DFT results

* cubic RhPSe (space group P213): r2SCAN mean atomic volume 16.5 A^3/atom
* tetragonal NaLiSO4 (space group I-4): DD-r2SCANH minimum direct energy gap less the fundamental gap with the dielectric-dependent hybrid DD-r²SCANH 0.27 eV